DFT results

HSE06 predicts that Mg3TiNi2 (space group Fd-3m, cubic) (relaxed using the r2SCAN functional) has an average Fermi velocity of 4.23 ×10⁵ m/s. ωB97X-D3(BJ) predicts that the gas-phase reaction MoOCl4 + SiH(OSiH3)3 → MoH(OSi(OSiH3)3)Cl4 (second reactant: a molecular model of a hydride; surface modeled: silica) has an activation entropy ΔS‡ at 298 K and 1 bar for the singlet pathway from isolated reactants of -201.1 J/(mol K) and a zero-point energy correction to the activation enthalpy from separated reactants (singlet pathway) of 4.6 kJ mol⁻¹. ωB97M-V//ωB97X-D3(BJ) gives gaseous In(iPr)3 (name: triisopropylindium) an In 5p contribution to the orbital occupied by the extra electron at the optimized anion geometry of 61 %, an In 5s contribution to the orbital occupied by the extra electron at the optimized anion geometry of 16 %, a C 2p contribution to the orbital occupied by the extra electron at the optimized anion geometry of 11 %, a H 1s contribution to the orbital occupied by the extra electron at the optimized anion geometry of 5 %, a fraction of the excess-electron orbital not spanned by the occupied free-atom shells at the anion equilibrium geometry of 5 % and an RMS orbital radius of the additional electron in the relaxed negative ion of 2.3 angstrom. ωB97M-V//r²SCAN+rVV10 predicts that AsH3 on the AlN(0001) surface with 3/4 ML NH2 and 1/4 ML NH3 on the top Al atoms (coverage 1.00 × 10¹⁴ cm⁻², molecular state) (remark: not checked against measurements; the slab has an unscreened polarization field) has an electronic adsorption energy ΔE_ads, exothermic negative of -0.25 eV.